gas-phase reaction ZrF4(py) → ZrF4 + pyridine, py: pyridine by r2SCAN-D4//PBE0-D3(BJ) (remark: not checked against measurements) => bond dissociation enthalpy (BDE) at 298 K 99.4 kJ/mol
gas-phase reaction Li(dmap) → Li + dmap, dmap: 1-dimethylamino-2-propoxo by ωB97M-V//PBE0-D3(BJ) (remark: not checked against measurements) => bond dissociation enthalpy (BDE) at 298 K 418.8 kJ/mol, free energy change ΔG for the reaction at 298 K, 1 bar 378 kJ/mol, free energy change ΔG for the reaction at 500 K, 1 bar 351 kJ/mol, free energy change ΔG for the reaction at 700 K, 1 bar 323 kJ/mol
gas-phase reaction InF3(NCMe) → InF3 + MeCN, NCMe: acetonitrile by PBE0-D3(BJ) (remark: this method missed its lab check) => bond dissociation enthalpy (BDE) at 298 K 104.0 kJ/mol, molar reaction entropy Δ_rS_m at 298 K and 1 bar 125 J/(mol K)
gas-phase reaction NiMe2(tmeda) → NiMe2 + tmeda, tmeda: tetramethylethylenediamine by PBE0-D3(BJ) (remark: not checked against measurements; a ground state's spin is unsure) => bond dissociation enthalpy (BDE) at 298 K 164.5 kJ/mol, molar reaction entropy Δ_rS_m at 298 K and 1 bar 231 J/(mol K)
gas-phase reaction Hf(NMe2)3(OPh) → Hf(NMe2)3 + OPh by r2SCAN-D4//PBE0-D3(BJ) (remark: not checked against measurements) => bond dissociation enthalpy (BDE) at 298 K 424.5 kJ/mol
gas-phase reaction SiF3(NEt2) → SiF2(NEt2) + F by r2SCAN-D4//PBE0-D3(BJ) => bond dissociation enthalpy (BDE) at 298 K 659.8 kJ/mol
gas-phase reaction Ir(hfac)(CO)2 → Ir(hfac)(CO) + CO, hfac: hexafluoroacetylacetonato by r2SCAN-D4//PBE0-D3(BJ) (remark: not checked against measurements) => bond dissociation enthalpy (BDE) at 298 K 310.8 kJ/mol
gas-phase reaction Ti(MeCp)(NMe2)3 → Ti(MeCp)(NMe2)2 + NMe2 by r2SCAN-D4//PBE0-D3(BJ) (remark: not checked against measurements) => bond dissociation enthalpy (BDE) at 298 K 272.3 kJ/mol
gas-phase reaction WO2Br2 → WO2Br + Br by ωB97M-V//PBE0-D3(BJ) => bond dissociation enthalpy (BDE) at 298 K 364.4 kJ/mol, free energy change ΔG for the reaction at 298 K, 1 bar 320 kJ/mol, free energy change ΔG for the reaction at 500 K, 1 bar 290 kJ/mol, free energy change ΔG for the reaction at 700 K, 1 bar 260 kJ/mol
gas-phase reaction Rh(Me-amd)(cod) → Rh(cod) + Me-amd, Me-amd: N,N'-dimethylacetamidinato, cod: 1,5-cyclooctadiene by PBE0-D3(BJ) (remark: not checked against measurements) => bond dissociation enthalpy (BDE) at 298 K 362.4 kJ/mol, molar reaction entropy Δ_rS_m at 298 K and 1 bar 204 J/(mol K)
the gas-phase reaction GaBr3(OH2) → GaBr3 + H2O by PBE0-D3(BJ) (remark: this method missed its lab check) => bond dissociation enthalpy (BDE) at 298 K 69.1 kJ/mol, molar reaction entropy Δ_rS_m at 298 K and 1 bar 126 J/(mol K)
gas-phase reaction Ta(NtBu)Cl3 → Ta(NtBu)Cl2 + Cl by ωB97M(2)//PBE0-D3(BJ) => bond dissociation enthalpy (BDE) at 298 K 476.7 kJ/mol
the gas-phase reaction LaCp2(SH) → LaCp2 + SH by CCSD(T)//PBE0-D3(BJ) (remark: not checked against measurements; a large T1 diagnostic) => bond dissociation enthalpy (BDE) at 298 K 400.2 kJ/mol
gas-phase reaction LaCp2(SMe) → LaCp2 + SMe by ωB97M(2)//PBE0-D3(BJ) (remark: not checked against measurements) => bond dissociation enthalpy (BDE) at 298 K 363.8 kJ/mol
gas-phase reaction SiH3(hmds) → SiH3 + hmds, hmds: bis(trimethylsilyl)amido by PBE0-D3(BJ) (remark: not checked against measurements) => bond dissociation enthalpy (BDE) at 298 K 430.7 kJ/mol, molar reaction entropy Δ_rS_m at 298 K and 1 bar 189 J/(mol K)
the gas-phase reaction Si(NMe2)(OH)3 → Si(NMe2)(OH)2 + OH by PBE0-D3(BJ) (remark: not checked against measurements) => bond dissociation enthalpy (BDE) at 298 K 538.9 kJ/mol, molar reaction entropy Δ_rS_m at 298 K and 1 bar 156 J/(mol K)